Simulation summary

| formula | system | theory | remark | molecular adsorption energy (negative if bound) [eV] |
|---|---|---|---|---|
| methylated amorphous SiO2 (a model of SiOCH), with 2.8 Si-CH3 and 1.4 OH per nm² | ethanol adsorbed, 1.45 nm² cell | HSE06-D3(BJ)//r²SCAN+rVV10 | not checked against measurements; one patch of a glass that a learned potential made; the slab may have a lower form | -0.78 |
| a-MoO3 surface (4.1 OH nm⁻²) representing the native oxide of molybdenum | acetylacetone (enol) adsorbed, 1.46 nm² cell | HSE06-D3(BJ)//r²SCAN+rVV10 | not checked against measurements; a structure isn't fully relaxed; one patch of a glass that a learned potential made | -0.68 |
| amorphous HfO2 surface with an OH density of 6.7 nm⁻² | dimethylbis(methylcyclopentadienyl)hafnium adsorbed on a full inhibitor layer of (dimethylamino)trimethylsilane (bound by SiMe3(NMe2) + H* → SiC3H9* + C2H7N; 2.5 per nm²), 1.19 nm² cell | HSE06-D3(BJ)//r²SCAN+rVV10 | not checked against measurements; one patch of a glass that a learned potential made | -0.90 |
| clean Ru(0001) | tetrakis(ethylmethylamido)hafnium adsorbed on a full inhibitor layer of (dimethylamino)trimethylsilane (bound by SiMe3(NMe2) → SiC5H14N* + ½ H2; 1.9 per nm²), less one molecule per cell,, 1.57 nm² cell | rev-vdW-DF2//r²SCAN+rVV10 | not checked against measurements; the inhibitors move aside, over an unknown barrier | -2.13 |
| bare TiN(100) | WF6 adsorbed on a full inhibitor layer of butanethiol (bound by BuSH → C4H9S* + ½ H2; 5.6 per nm²), 1.78 nm² cell | rev-vdW-DF2//r²SCAN+rVV10 | not checked against measurements; its electronic state is in doubt; the reference layer relaxed to a lower form | -0.41 |
| clean Mo(110) | tricarbonyl(trimethylenemethane)ruthenium adsorbed on a full inhibitor layer of acetylacetone (enol) (bound by Hacac → C5H7O2* + ½ H2; 3.3 per nm²), 1.54 nm² cell | r²SCAN+rVV10 | not checked against measurements | -0.54 |
| a-Si3N4 with 4.3 NH2/nm² and 4.3 NH/nm² | bis(cyclopentadienyl)ruthenium adsorbed on a full inhibitor layer of butanal (bound by butanal → C4H8O*; 0.9 per nm²), 1.16 nm² cell | optB88-vdW//r²SCAN+rVV10 | not checked against measurements; one patch of a glass that a learned potential made; the slab has a lower form | -1.06 |
| amorphous Al2O3 surface with an OH density of 7.2 nm⁻² | Mo(CO)6 adsorbed on a full inhibitor layer of 2,2,6,6-tetramethyl-3,5-heptanedione (enol) (bound by Hthd + OH* → C11H19O2* + H2O; 1.8 per nm²), 1.11 nm² cell | optB88-vdW//r²SCAN+rVV10 | not checked against measurements; one patch of a glass that a learned potential made; the slab has a lower form | -0.54 |